First-principles data

compound & space group & case & theory & remark & result \\
\hline
zinc-blende ZnS & - & H$_{i}$–H$_{i}$ & r²SCAN & - & transition level above valence band (+2/0) 0.20 eV \\
Cu2Ga2Se3S & C2 & Si on Ga's site & DD-RSH-CAM & - & transition level above valence band (+1/0) 2.06 eV; transition level below conduction band (+1/0) 0.01 eV \\
SrY2O4 & Pnma & Sr vacancy & r2SCAN with HSE06 band edges & further charges may be stable & transition level above valence band (+2/0) 0.43 eV; transition level below conduction band (+2/0) 4.88 eV; transition level above valence band (-1/-2) 0.93 eV; transition level below conduction band (-1/-2) 4.38 eV \\
Cs1 Se3 Tb1 Zn1 & Cmcm & H$_{i}$ & HSE & 4f levels left out & transition level above valence band (+1/-1) 1.81 eV; transition level below conduction band (+1/-1) 1.17 eV \\
Ag1 Cu1 Hg1 S4 Si1 & I$\bar{4}$ & La$_{Hg}$ & r2SCAN with HSE06 band edges & - & transition level above valence band (+1/0) 1.45 eV; transition level below conduction band (+1/0) 0.01 eV \\
Cd1 Mg1 Te2 & R3m & N$_{Te}$, Wyck. 3a, frac. coords. 0 0 0.37 & HSE & further charges may be stable & transition level above valence band (+1/-1) 0.17 eV; transition level below conduction band (+1/-1) 2.05 eV \\
CuBS2 & I-42d & Si on B's site & r2SCAN with HSE06 band edges & - & transition level above valence band (+1/-1) 2.44 eV; transition level below conduction band (+1/-1) 0.33 eV \\
Hf1 O4 Si1 & I4$_1$/amd & B$_{Si}$–Al$_{Si}$ & r²SCAN & Al_Si–B_Si can rearrange into a lower defect & transition level above valence band (0/-1) 0.21 eV; transition level above valence band (-1/-2) 0.79 eV \\
tetragonal In$_2$S$_3$ & - & In$_{i}$ & DD-RSH-CAM & further charges may be stable & transition level above valence band (+3/+2) 2.10 eV; transition level below conduction band (+3/+2) 0.15 eV \\
Al1 Ga1 O4 Zn1 & Imma & V$_{Zn}$ & r2SCAN with HSE06 band edges & - & transition level above valence band (-1/-2) 2.24 eV; transition level below conduction band (-1/-2) 2.86 eV \\
YCoO3 & Pnma & Cl on O's site, site 8d at 0.2 0.55 0.69 & HSE & - & transition level above valence band (+1/0) 2.44 eV; transition level below conduction band (+1/0) 0.73 eV \\
Cd3 S1 Se2 & Cc & H$_{i}$ & r2SCAN+rVV10 with HSE06 band edges & further charges may be stable & transition level above valence band (+1/-1) 1.66 eV; transition level below conduction band (+1/-1) 0.03 eV \\
berlinite (AlPO$_4$) & - & V$_{O}$, 6c site (0.12, 0.71, 0.27) & HSE & further charges may be stable & transition level above valence band (+2/0) 2.54 eV; transition level below conduction band (+2/0) 5.17 eV \\
O6 Sc2 Sr3 & I4/mmm & Cl$_{O}$, 4e site (0, 0, 0.3) & r2SCAN with HSE06 band edges & further charges may be stable & transition level above valence band (+1/0) 3.14 eV; transition level below conduction band (+1/0) 0.90 eV \\
Ba2 Bi2 O7 & Imma & Cl$_{O}$, 4e site (0, 0.25, 0.85) & r2SCAN with HSE06 band edges & further charges may be stable & transition level above valence band (+1/0) 1.42 eV; transition level below conduction band (+1/0) 0.01 eV \\
BaSO4 & Pnma & Y on Ba's site & HSE & - & transition level above valence band (+1/-1) 5.06 eV; transition level below conduction band (+1/-1) 3.06 eV; transition level above valence band (-1/-3) 5.99 eV; transition level below conduction band (-1/-3) 2.13 eV \\
Sb2 Se3 & C2/m & Sb$_{i}$ & r2SCAN+rVV10 with HSE06 band edges & further charges may be stable & transition level above valence band (+3/+2) 0.82 eV; transition level below conduction band (+3/+2) 0.02 eV \\
Hf2 N2 O1 & I4/mmm & Al$_{Hf}$ & DD-RSH-CAM & further charges may be stable & transition level above valence band (0/-1) 0.69 eV; transition level below conduction band (0/-1) 3.17 eV \\
Sr2ZnBiP & P21/m & P vacancy & r2SCAN+rVV10 with HSE06 band edges & further charges may be stable & transition level above valence band (+1/0) 0.83 eV; transition level below conduction band (+1/0) 0.01 eV \\
InGaN2 & Pmc21 & Si on Ga's site & r2SCAN with HSE06 band edges & - & transition level above valence band (+1/0) 1.57 eV; transition level below conduction band (+1/0) 0.01 eV \\
Cd1 Te2 Zn1 & R3m & Cd$_{i}$ & r2SCAN+rVV10 with HSE06 band edges & further charges may be stable & transition level above valence band (+2/+1) 1.30 eV; transition level below conduction band (+2/+1) 0.39 eV; transition level above valence band (+1/0) 1.31 eV; transition level below conduction band (+1/0) 0.37 eV \\
α-CuGaO$_2$ & - & Cu$_{Ga}$ & DD-RSH-CAM & further charges may be stable & transition level above valence band (0/-1) 0.22 eV; transition level below conduction band (0/-1) 2.95 eV \\
Cd2 Hg1 S1 Se2 & Cmc2$_1$ & F$_{Se}$ & HSE & - & transition level above valence band (+1/0) 1.20 eV; transition level below conduction band (+1/0) 0.00 eV \\
4H-SiC & P63mc & N on C's site next to P on C's site & r²SCAN & - & transition level above valence band (+2/+1) 2.16 eV; transition level above valence band (+1/0) 2.29 eV \\
Cu2HgSiTeS3 & Cm & N on Te's site & r2SCAN with HSE06 band edges & - & transition level above valence band (0/-1) 0.05 eV; transition level below conduction band (0/-1) 1.16 eV \\
Ge2 S4 Si1 & P2$_1$/c & V$_{S}$, 4e site (0.25, 0.54, 0.41) & DD-RSH-CAM & further charges may be stable & transition level above valence band (+2/0) 1.23 eV; transition level below conduction band (+2/0) 2.16 eV \\
Lu(SeO3)F & P21/m & O vacancy, site 2e at 0.08 0.25 0.47 & DD-RSH-CAM & - & transition level above valence band (+2/+1) 2.50 eV; transition level below conduction band (+2/+1) 4.99 eV; transition level above valence band (+1/0) 3.37 eV; transition level below conduction band (+1/0) 4.12 eV \\
Ba1 Bi1 F1 Mg1 & P4/nmm & C$_{Bi}$ & DD-RSH-CAM & - & transition level above valence band (0/-1) 0.98 eV; transition level below conduction band (0/-1) 0.73 eV \\
La10 Se19 & P4$_2$/n & Br$_{Se}$, Wyck. 2a, frac. coords. 0.25 0.25 0.25 & r2SCAN+rVV10 with HSE06 band edges & - & transition level above valence band (+1/0) 1.04 eV; transition level below conduction band (+1/0) 0.01 eV \\
Bi3 La1 Te6 & P2$_1$/m & Zr$_{La}$ & r2SCAN+rVV10 with HSE06 band edges & - & transition level above valence band (+1/0) 0.89 eV; transition level below conduction band (+1/0) 0.24 eV \\
La2 O6 Rh1 Y1 & P2$_1$/c & N$_{O}$, 4e site (0.37, 0.21, 0.06) & HSE & - & transition level above valence band (+1/0) 0.86 eV; transition level below conduction band (+1/0) 2.77 eV; transition level above valence band (0/-1) 1.37 eV; transition level below conduction band (0/-1) 2.26 eV \\
Ba1 S3 Te1 & Pnma & V$_{Te}$ & r2SCAN+rVV10 with HSE06 band edges & - & transition level above valence band (-2/-4) 2.12 eV; transition level below conduction band (-2/-4) 0.56 eV \\